Formula & Case & Theory & Quadrupole coupling eQVzz/h of ⁷³Ge [MHz] & Net spin on the atom (in its Voronoi cell) [electrons] \\
\hline
hexagonal germanium(IV) oxide & pair made of substitutional N on the O site and substitutional N on the O site, charge +1, spin 1/2, about C1 symmetry, nucleus: Ge with 3 O at 1.72 to 1.75 Å and 1 N at 1.96 Å, 3.04 Å from the atom with the most spin & PBEsol on HSE06 geometries & -29.5 & 0.013 \\